Simulation summary

## Rh5Zn4Ga in P4/mmm
r2SCAN results
unscreened free-electron (Drude) plasma energy: 6.29 eV
minimum unscreened ħω_p over polarizations: 5.44 eV
lowest plasmon energy: 16.01 eV
solar absorptance at zero transmittance: 38 %
luminous transmittance T_lum for a 10 nm thin film: 30 %
hyperbolic spectral bandwidth Δ(ħω): 0.00 eV

## TiTaC in P3m1
r2SCAN results
unscreened free-electron (Drude) plasma energy: 3.87 eV
solar absorptance at zero transmittance: 50 %
luminous transmittance T_lum for a 10 nm thin film: 24 %
average imaginary part of the interband relative permittivity (800–2500 nm): 23

## ScTiFeCo in F-43m
r2SCAN results
unscreened free-electron (Drude) plasma energy: 3.74 eV
lowest plasmon energy: 14.73 eV
solar absorptance at zero transmittance: 44 %
luminous transmittance T_lum for a 10 nm thin film: 19 %
average imaginary part of the interband relative permittivity (800–2500 nm): 31

## Al12Ni6Ba in R-3m
r2SCAN results
unscreened free-electron (Drude) plasma energy: 3.36 eV
minimum unscreened ħω_p over polarizations: 3.17 eV
lowest plasmon energy: 14.13 eV
plasmonic figure of merit −ε′/ε″ at 633 nm: 0.10
solar absorptance at zero transmittance: 39 %
luminous transmittance T_lum for a 10 nm thin film: 19 %

## Pd3Se in Cmcm
r2SCAN results
unscreened free-electron (Drude) plasma energy: 2.89 eV
minimum unscreened ħω_p over polarizations: 2.33 eV
lowest plasmon energy: 17.48 eV
plasmonic figure of merit −ε′/ε″ at 633 nm: 0.34
solar absorptance at zero transmittance: 44 %
luminous transmittance T_lum for a 10 nm thin film: 37 %

## GaCr3Ta2 in R-3m
r2SCAN results
unscreened free-electron (Drude) plasma energy: 4.22 eV
minimum unscreened ħω_p over polarizations: 4.15 eV
lowest plasmon energy: 21.09 eV
solar absorptance at zero transmittance: 38 %
luminous transmittance T_lum for a 10 nm thin film: 14 %
hyperbolic spectral bandwidth Δ(ħω): 0.00 eV

## MgZr2Rh3 in P4/mmm
r2SCAN results
unscreened free-electron (Drude) plasma energy: 4.18 eV
minimum unscreened ħω_p over polarizations: 2.76 eV
lowest plasmon energy: 12.55 eV
plasmonic figure of merit −ε′/ε″ at 633 nm: 0.02
solar absorptance at zero transmittance: 45 %
luminous transmittance T_lum for a 10 nm thin film: 34 %

## Co2PrAs2 in I4/mmm
r2SCAN results
unscreened free-electron (Drude) plasma energy: 4.17 eV
minimum unscreened ħω_p over polarizations: 3.81 eV
lowest plasmon energy: 17.40 eV
solar absorptance at zero transmittance: 48 %
luminous transmittance T_lum for a 10 nm thin film: 33 %
hyperbolic spectral bandwidth Δ(ħω): 0.00 eV

## TaNbB2 in Amm2
r2SCAN results
unscreened free-electron (Drude) plasma energy: 4.91 eV
minimum unscreened ħω_p over polarizations: 4.24 eV
lowest plasmon energy: 22.87 eV
plasmonic figure of merit −ε′/ε″ at 633 nm: 0.02
solar absorptance at zero transmittance: 43 %
luminous transmittance T_lum for a 10 nm thin film: 24 %

## GaInAg in F-43m
r2SCAN results
unscreened free-electron (Drude) plasma energy: 8.21 eV
lowest plasmon energy: 10.85 eV
plasmonic figure of merit −ε′/ε″ at 633 nm: 1.2
solar absorptance at zero transmittance: 19 %
luminous transmittance T_lum for a 10 nm thin film: 14 %
average imaginary part of the interband relative permittivity (800–2500 nm): 25

## Pd2UGe2 in I4/mmm
r2SCAN results
unscreened free-electron (Drude) plasma energy: 3.41 eV
minimum unscreened ħω_p over polarizations: 2.88 eV
lowest plasmon energy: 15.33 eV
solar absorptance at zero transmittance: 44 %
luminous transmittance T_lum for a 10 nm thin film: 33 %
hyperbolic spectral bandwidth Δ(ħω): 0.00 eV

## La2Ag6Zn3 in P-62m
r2SCAN results
unscreened free-electron (Drude) plasma energy: 3.55 eV
minimum unscreened ħω_p over polarizations: 3.02 eV
lowest plasmon energy: 9.09 eV
plasmonic figure of merit −ε′/ε″ at 633 nm: 0.81
solar absorptance at zero transmittance: 32 %
luminous transmittance T_lum for a 10 nm thin film: 33 %